Simulation summary

When Sr on Hf's site next to interstitial Cu in monoclinic HfO2 (space group P21/c) (charge +2, spin 1/2, about C1 symmetry) is calculated with hybrid DFT (HSE06), the sum of Cu atomic spin populations is 0.00 electrons, the sum of Hf atomic spin populations is -0.03 electrons, the sum of O atomic spin populations is 1.01 electrons and the sum of Sr atomic spin populations is 0.02 electrons.